- TbTmS4 [Cm, no. 8]: r²SCAN shifted to the HSE06 gap b-axis refractive index at 589 nm 2.43, n at 589 nm along the indicatrix axis 29° from the crystallographic c axis 2.49, n(589 nm) at 24° from the a axis 2.87
- K3PuO4(OH)2·2H2O [P21/c, no. 14]: r²SCAN shifted to the HSE06 gap n at 589 nm along the indicatrix axis 39° from the crystallographic c axis 1.71, b-axis refractive index at 589 nm 1.81, n(589 nm) at 12° from the a axis 1.92
- La2IBr5 [Pm, no. 6]: r²SCAN+rVV10 shifted to the HSE06 gap n(589 nm) at 3° from the a axis 2.11, principal refractive index at 589 nm (axis nearly normal to the ab plane) 2.14, b-axis refractive index at 589 nm 2.17
- Cs2CaCl3F [Immm, no. 71]: r²SCAN+rVV10 shifted to the HSE06 gap n_a(589 nm) 1.62, b-axis refractive index at 589 nm 1.64, index of refraction along c at a wavelength of 589 nm 1.64
- Na5LiO2Se [P4/mmm, no. 123]: r²SCAN shifted to the HSE06 gap RI at 589 nm (polarization ⊥ c) 1.91, index of refraction along c at a wavelength of 589 nm 1.87
- HgBeS2 [Pna21, no. 33]: r²SCAN shifted to the HSE06 gap n_a(589 nm) 2.60, b-axis refractive index at 589 nm 2.76, index of refraction along c at a wavelength of 589 nm 2.72
- CsAg2TaS4 [Ama2, no. 40]: r²SCAN+rVV10 shifted to the HSE06 gap n_a(589 nm) 2.30, b-axis refractive index at 589 nm 2.36, index of refraction along c at a wavelength of 589 nm 2.40
- BaMn6O12 [C2/m, no. 12]: r²SCAN+U shifted to the HSE06 gap n(589 nm) at 56° from the a axis 2.81, n at 589 nm along the indicatrix axis 13° from the crystallographic c axis 3.01, b-axis refractive index at 589 nm 3.20
- MnCr3(PO4)6 [P1, no. 1]: r²SCAN+U shifted to the HSE06 gap n(589 nm) at 9° from the a axis 1.66, n (λ = 589 nm, E at 36° to b) 1.40, principal refractive index at 589 nm (axis nearly normal to the ab plane) 1.94
- Ba2AcMoO6 [P21/c, no. 14]: r²SCAN+U shifted to the HSE06 gap refractive index n for 589 nm light polarised normal to (001) 1.63, n_a(589 nm) 1.99, b-axis refractive index at 589 nm 2.00
- RbAgMoO4 [P21/m, no. 11]: r²SCAN shifted to the HSE06 gap principal refractive index at 589 nm (axis nearly normal to the ab plane) 1.84, b-axis refractive index at 589 nm 1.90, n(589 nm) at 6° from the a axis 1.96
- Ba5(AsO4)3S [P21/m, no. 11]: r²SCAN shifted to the HSE06 gap b-axis refractive index at 589 nm 1.76, n at 589 nm along the indicatrix axis 42° from the crystallographic c axis 1.82, n(589 nm) at 13° from the a axis 1.93
- Cs2SnI2Cl4 [I4/mmm, no. 139]: r²SCAN+rVV10 shifted to the HSE06 gap RI at 589 nm (polarization ⊥ c) 1.92, index of refraction along c at a wavelength of 589 nm 2.10
- C18H14N2O3S [P-1, no. 2]: r²SCAN+rVV10 shifted to the HSE06 gap n(589 nm) at 30° from the a axis 1.77, n (λ = 589 nm, E at 18° to b) 2.01, n at 589 nm along the indicatrix axis 39° from the crystallographic c axis 2.32
- RaPb5S6 [C2/m]: r²SCAN shifted to the HSE06 gap with spin–orbit coupling n(589 nm) at 48° from the a axis 4.12, n at 589 nm along the indicatrix axis 28° from the crystallographic c axis 4.27, b-axis refractive index at 589 nm 4.33
- AgBi2Se3F [P21/m, no. 11]: r²SCAN shifted to the HSE06 gap with spin–orbit coupling n at 589 nm along the indicatrix axis 17° from the crystallographic c axis 4.40, b-axis refractive index at 589 nm 3.95, n(589 nm) at 32° from the a axis 4.52